Calculated properties

* bare alpha-Al2O3 (0001), B atom (bonded to 3 H, and to O of the surface) of intact adsorbed BH3, surface concentration Γ = 0.73 nm⁻²: HSE06 ΔSCF on r2SCAN+rVV10 geometries (remark: its lab check passed, but had no case like this) B 1s core-level binding energy (CLBE, from the surface's pre-adsorption vacuum level, aligned to one measured peak) 194.59 eV